With r2SCAN, we obtain for orthorhombic Fe5Rh in Cmmm a μ_Rh of 0.92 Bohr magnetons.

With r2SCAN, we obtain for orthorhombic RhPd2Pt5 in Fmmm a μ_Rh of 1.24 Bohr magnetons and a μ_Pd of 0.36 Bohr magnetons.

With r2SCAN+rVV10, we obtain for monoclinic Cs2NpBr4F2 in C2/m a μ_Np of 2.51 Bohr magnetons.

Calculations on orthorhombic Tl2InMoF6 in Pmmn with r2SCAN+U yield a μ_Mo of 1.71 Bohr magnetons.

Calculations on hexagonal Fe7B3 in P63mc with r2SCAN yield a μ_B of -0.20 Bohr magnetons.

With r2SCAN, we obtain for hexagonal MgV6P4 in P-6m2 a μ_Mg of 0.06 Bohr magnetons.

With r2SCAN, we obtain for triclinic BaCa2AgF8 in P-1 a μ_Ag of 0.57 Bohr magnetons.

With r2SCAN+U, we obtain for CeYAc2O6 in P21/c a μ_Ce of 0.93 Bohr magnetons.

With r2SCAN+rVV10, we obtain for monoclinic CsBeVTe3 in P21/m a μ_V of 2.08 Bohr magnetons.

With r2SCAN+rVV10, we obtain for rhombohedral K4PaPu3Te8 in R-3m a μ_Pa of 1.16 Bohr magnetons and a μ_Pu of 5.16 Bohr magnetons.

With r2SCAN, we obtain for FeRh4ZnGa2 in P4/mmm a μ_Fe of 3.41 Bohr magnetons and a μ_Rh of 0.34 Bohr magnetons.

With r2SCAN, we obtain for tetragonal YbMnCoGe2 in I-4m2 a μ_Yb of -0.14 Bohr magnetons, a μ_Mn of 3.29 Bohr magnetons, a μ_Co of -0.95 Bohr magnetons and a μ_Ge of -0.05 Bohr magnetons.